Calculations on copper diffusion along the Σ5 (210)[001] symmetric tilt grain boundary in fcc rhodium with r²SCAN (remark: this method missed its lab check) yield a solute segregation energy from the preferred site in bulk rhodium (negative for binding) of -0.20 eV.